Computed values

We ran HSE06 on As on N's site next to interstitial F in wurtzite GaN in P63mc (charge 0, spin 1/2, about Cs symmetry, nucleus: Ga with 4 N at 1.97 to 2.01 Å and 1 F at 2.04 Å, 3.79 Å from the atom with the most spin, mean of 2 alike) (remark: this charge is never the stable one) and found that its e²qQ/h for ⁶⁹Ga is -5.85 MHz, its asymmetry parameter of the electric-field-gradient (EFG) tensor is 0.56, its ∫(ρ↑ − ρ↓) dV over the atom's Voronoi cell is -0.001 electrons, its s-projected spin magnetization within the atom's PAW sphere is -0.001 electrons, its p-orbital spin population in the atom's PAW sphere is -0.001 electrons and its atomic d spin population ρd (PAW sphere) is 0.001 electrons.